Calculated properties

gas-phase reaction [Nb(NH2)5]2 → 2 Nb(NH2)5 by a collision-limit estimate on r2SCAN-D4//PBE0-D3(BJ) (remark: not checked against measurements) => log10 of an upper bound on the high-pressure rate constant in s⁻¹ (200 °C) 9.1, log10 of an upper bound on the high-pressure rate constant in s⁻¹ (300 °C) 11.3, log10 of an upper bound on the high-pressure rate constant in s⁻¹ (400 °C) 12.8
ZnCl2 in its bulk form [Pna21], etch reaction ZnCl2(s) + N2H4(g) → ZnCl2(N2H4)(g) by r2SCAN+rVV10 => overall reaction energy per atom removed 0.52 eV
the gas-phase ion-pair formation e⁻ + TiF4(PMe3) → TiF3(PMe3)⁺ + F⁻ + e⁻ by r2SCAN-D4//ωB97X-D3(BJ) (remark: not checked against measurements) => thermochemical threshold energy at 0 K 8.58 eV
splitting of the germanium–hydrogen bond of GeH2(SiH3)–H (a cluster mimicking SiGe) by HF dissolved in water, 3 further explicit waters, etchant at 1 mol/L, direct path with no adduct by ωB97M-V/SMD//B3LYP-D4 (remark: this method missed its lab check; the change with temperature is unreliable; ωB97M-V's barriers for Ge and SiGe are far above those from measured etch rates) => Gibbs energy barrier at 80 °C (largest rise from the reactants or any minimum reached first) 155.4 kJ/mol, log10 of the Eyring rate per bond in s⁻¹ (80 °C, 1 mol/L of etchant) -10.1
the reaction N2H4* → 2 NH2* on Rh(111) by RPBE//rev-vdW-DF2 => activation barrier from the adsorbed reactant 0.33 eV, energy of the transition state relative to the gas-phase reactant -0.27 eV
AlN [#186], periodically ordered alloy containing 1 Ga_Al per 6 Al lattice sites, wurtzite structure, neutral Al5GaN6 cell of symmetry P31m, in shear on (10-10) along [-12-10], other stresses relaxed by DFT (r2SCAN) => true shear stress (at 1.4% shear strain) 1.86 GPa, true shear stress (at 3.5% shear strain) 4.59 GPa, true shear stress (at 7% shear strain) 8.91 GPa, true shear stress (at 10.5% shear strain) 12.8 GPa, true shear stress (at 14% shear strain) 16.0 GPa, true shear stress (at 17.5% shear strain) 18.4 GPa
amorphous HfO2 surface bearing 6.7 OH groups per nm², bis(cyclopentadienyl)dimethylhafnium adsorbed on a full inhibitor layer of aniline (bound by aniline + OH* → C6H6N* + H2O; 4.2 per nm²), less one molecule per cell,, 1.19 nm² cell by transition-state theory on r2SCAN+rVV10 (remark: not checked against measurements; one patch of a glass that a learned potential made; with estimated vibrations) => Arrhenius activation energy of molecular desorption (250 °C) 0.68 eV, log10 of the prefactor of molecular desorption in s⁻¹ (250 °C) 17.8, log10 of the rate constant of molecular desorption in s⁻¹ (150 °C) 9.7, log10 of the rate constant of molecular desorption in s⁻¹ (250 °C) 11.2, log10 of the rate constant of molecular desorption in s⁻¹ (350 °C) 12.3
gas-phase dissociative electron attachment e⁻ + SnMe3(OMe) → SnMe3 + OCH3⁻ by ωB97M-V//ωB97X-D3(BJ) (remark: not checked against measurements) => thermochemical threshold energy at 0 K 2.01 eV
GaAs [#216], H_i at the 30° As-core Shockley partial, Burgers vector 1/6⟨112⟩, line along ⟨110⟩, glide plane (111), core structure: glide set, with its core atoms paired along the line, one defect per 16.0 Å of line by DFT (r2SCAN) => distance from H to its nearest atom (at the core, charge -1) 1.52 Å, Löwdin charge of H (at the core, charge -1) 0.03 e, distance of its best site from the core's centre (charge -1) 1.1 Å, excess Voronoi volume of its best site in the clean core (charge -1) 3.0 %
gaseous CF3O, name: trifluoromethoxy radical by ωB97M-V without VV10//ωB97X-D3(BJ) => dipole moment 0.02 D
W in place of one Si atom 4.4 Å below the Co/Si-terminated CoSi(100) surface by RPBE on rescaled rev-vdW-DF2 geometries (remark: the same calculation in rev-vdW-DF2 missed its lab check on pure metals; the clean slab may be magnetic) => substitution energy (W taken from solid W, Si returned to solid Si) 2.09 eV
first transition state in the aqueous cleavage of the Ga-O bond of Ga(OH)2(H2O)-OIn(OH)2(H2O) (a cluster model of an oxide of In, Ga, Zn or Sn, such as IGZO or ITO) by HCl, 3 further explicit waters, etchant at 1 mol/L, its parts already together, a path on which the metal first binds the new group; at this point: Ga-Cl forms by ωB97M-V/SMD//B3LYP-D4 (remark: the vibrations don't confirm a saddle) => Ga-O Wiberg bond order (bond to the leaving group) 0.51, intrinsic atomic orbital charge on the central Ga 1.32 e, intrinsic atomic orbital charge on the leaving O -0.85 e, Ga-Cl Wiberg bond order (forming bond) 0.13